Simulation summary

* gas-phase dissociation ScCp2(SiH3)⁺ (rearranged) → ScCp(SiH3)⁺ + Cp: ωB97M-V//ωB97X-D3(BJ) (remark: not checked against measurements) dissociation energy at 0 K 3.43 eV